Calculated properties

When the point defect Hf(Ru) in CsCl-type VRu (doped with 25% hafnium) is calculated with r²SCAN, the density of states within about 0.4 eV of the Fermi level is 0.757 states/eV per atom.